| compound | space group | case | functional | remark | surface energy [J/m2] |
|---|---|---|---|---|---|
| P2Te3 | Pnma | (010) surface, 5.8 Å film | DFT-LDA | doubtful: it includes the strain energy of another functional's geometry | 0.4 |
| Nb2Cr2CN | P4mm, tetragonal | (110) facet, film thickness 4.3 Å | DFT-LDA | doubtful | 2.4 |
| HfTiN | Cmmm, orthorhombic | (010) facet, film thickness 7.5 Å | GGA-PBEsol | doubtful: it includes the strain energy of another functional's geometry | 3.0 |
| titanium monoselenide (TiSe) | Pnma, orthorhombic | (001) facet, film thickness 9.3 Å | GGA-PBEsol | - | 1.3 |
| AgCu | C2/m, monoclinic | (001) facet, film thickness 17.2 Å | r²SCAN | - | 1.2 |
| AuCuFe2Bi2 | P-4m2, tetragonal | (001) facet, film thickness 22.7 Å | GGA-PBE | - | 0.4 |
| GaAlO3 | R3m, rhombohedral | (11-20) facet, film thickness 6.2 Å | TPSS | doubtful: it includes the strain energy of another functional's geometry | 1.4 |
| Cd3SeS2 | Imm2, orthorhombic | (100) facet, film thickness 8.4 Å | GGA-PBEsol | - | 0.4 |
| wurtzite silver bromide | - | (11-20) facet, film thickness 8.7 Å | PET-MAD-S 1.6 (machine-learned potential) | - | 0.1 |
| PtSeTe | P3m1, trigonal | (11-20) facet, film thickness 5.9 Å | DFT-LDA | doubtful: it includes the strain energy of another functional's geometry | 1.0 |
| NbSiC2 | P3m1, trigonal | (11-20) facet, film thickness 6.4 Å | GGA-PBE | - | 1.7 |
| B1 yttrium bismuthide | - | (001) facet, film thickness 12.7 Å | RPBE | doubtful: it includes the strain energy of another functional's geometry | 0.4 |